compound  case  functional  remark  result
non-crystalline Ga-Zn oxide of metal composition Ga:Zn = 2:1  O atom (neighbours Ga at 1.80 Å (which has 4 O), Ga at 1.85 Å (4 O), Zn at 2.00 Å (4 O); 3.36 Å from the defect) at an O vacancy (charge +2; the missing O was bonded to 2 Ga and 1 Zn; nearest metals Zn at 2.6 Å, Ga at 2.9 Å, Ga at 3.0 Å, Ga at 3.1 Å and Ga at 3.2 Å), 1 eV broadening, energy scale calibrated to ZnO's measured peak  r²SCAN with a full core hole  not checked against measurements; a learned potential made the glass  maximum cross-section σ_max of the 1st of 2 O K-edge absorption peaks 1.10 Mb; O K-edge XAS peak cross-section (peak 2 of 2) 0.72 Mb
non-crystalline In-Zn oxide of metal composition In:Zn = 2:1  O atom (neighbours Zn at 1.99 Å (which has 4 O), In at 2.03 Å (5 O), In at 2.09 Å (6 O), In at 2.23 Å (6 O)), defect-free, quenched sample 6, 1 eV broadening, energy scale calibrated to ZnO's measured peak  r²SCAN with a full core hole  not checked against measurements; a learned potential made the glass  maximum cross-section σ_max of the 1st of 3 O K-edge absorption peaks 0.87 Mb; O K-edge XAS peak cross-section (peak 2 of 3) 0.94 Mb; O K-edge absorption cross section at the 3rd of 3 peaks 0.72 Mb